Calculations on Ni4Ta7VO24 [P1, triclinic] with r²SCAN+U yield a compression modulus of 188 GPa.
With DFT-r2SCAN, we obtain for La2Pd2O5 [P42/m] a compression modulus of 144 GPa.
With DFT-r2SCAN, we obtain for CuTcO4 [P21/c, monoclinic] a compression modulus of 151 GPa.
Calculations on LaLu3Cr6O24 [C2, monoclinic] with DFT-r2SCAN yield a compression modulus of 73 GPa.
Calculations on C15 NbCo2 with DFT-r2SCAN yield a compression modulus of 211 GPa.
With DFT-PBEsol, we obtain for SrZr2N3 [P-3m1, trigonal] a compression modulus of 192 GPa.
With DFT-r2SCAN, we obtain for Sr3TiO5 [P4/ncc, tetragonal] a compression modulus of 46 GPa.
With DFT-r2SCAN, we obtain for Co7Pt3 [C2/m, monoclinic] a compression modulus of 212 GPa.
With DFT-r2SCAN, we obtain for Hf3Os2Sb2 [I4/mmm, tetragonal] a compression modulus of 53 GPa.
With DFT-r2SCAN, we obtain for Sc3Ti6C8 [P-31m] a compression modulus of 192 GPa.
Calculations on SrSc2RuGe [P4/nmm, tetragonal] with DFT-r2SCAN yield a compression modulus of 69 GPa.
With DFT-PBEsol, we obtain for Hf9C6As4 [P-3m1, trigonal] a compression modulus of 186 GPa.